We ran r²SCAN on a cadmium-for-copper substitution (Cd_Cu) in tetragonal AgCuSc₄ (P4/mmm, No. 123) (1 of 4 replaced) and found that its spin polarisation near the Fermi level is 18.55 % and its largest spin moment on one atom is 0.606 μB.
We ran r²SCAN on rhombohedral Al₃Co₂(101̄1) surface (R3̄m, No. 166) (4.7 Å thick layer) (remark: doubtful) and found that its spin polarisation near the Fermi level is -0.10 %.
When Pt substituting for Ir in Ti2CrIr (P4/mmm) (1 in 8) is calculated with r²SCAN, the spin polarisation near the Fermi level is -64.59 % and the largest spin moment on one atom is 1.666 μB.
When an erbium-for-yttrium substitution (Er_Y) in tetragonal BiO₂Y₂ (I4/mmm, No. 139) (1 of 10 replaced) is calculated with GGA-PBEsol, the spin polarisation near the Fermi level is -63.74 %, the net spin moment of the cell is 2.672 μB and the largest spin moment on one atom is 2.605 μB.
We ran GGA-PBEsol on L12 Fe₃Ge (remark: doubtful) and found that its spin polarisation near the Fermi level is -54.29 %.
We ran HISS on an iron-for-palladium substitution (Fe_Pd) in trigonal In₃Pd₂ (P3̄m1, No. 164) (1 of 12 replaced) and found that its spin polarisation near the Fermi level is 4.52 %, its net spin moment of the cell is 2.717 μB and its largest spin moment on one atom is 2.959 μB.
When a gadolinium-for-indium substitution (Gd_In) in hexagonal InNTi₂ (P6₃/mmc, No. 194) (1 of 8 replaced) is calculated with r²SCAN, the spin polarisation near the Fermi level is 3.51 %, the net spin moment of the cell is 10.1 μB and the largest spin moment on one atom is 7.076 μB.
We ran r²SCAN on an antimony-for-tellurium substitution (Sb_Te) (3-fold site) in monoclinic LaMnOTe₂ (C2/m, No. 12) (1 of 12 replaced) (remark: not the ground state; doubtful: the average over energy may be far from the value at the Fermi level itself, and can even change the other way) and found that its spin polarisation near the Fermi level is 66.24 %.
When a sulfur-for-nitrogen substitution (S_N) (site 7 of 7) in rhombohedral N₇V₃Zr₄ (R3m, No. 160) (4.76% S doping) is calculated with GGA-PBEsol, the spin polarisation near the Fermi level is 0.94 %, the net spin moment of the cell is 0.212 μB and the largest spin moment on one atom is 0.686 μB.
We ran r²SCAN on a neutral Y vacancy in Y2Co3Ge (R-3m) (24-atom cell) and found that its spin polarisation near the Fermi level is -27.55 %, its net spin moment of the cell is 10.73 μB and its largest spin moment on one atom is 1.605 μB.
When an erbium-for-scandium substitution (Er_Sc) in tetragonal NbPt₉Sc₂ (P4/mmm, No. 123) (1 of 4 replaced) is calculated with HSE, the spin polarisation near the Fermi level is 0.17 %, the net spin moment of the cell is 2.992 μB and the largest spin moment on one atom is 2.998 μB.
When the (110) surface of MnPt2Al (P4/mmm) (4.0 Å film) is calculated with HSE (remark: not the ground state; doubtful), the spin polarisation near the Fermi level is -10.99 %.